{"compound": "SrCdSbH", "space_group": "P3m1", "method": "DD-r2SCANH with spin-orbit coupling", "calculated band gap [eV]": 1.75}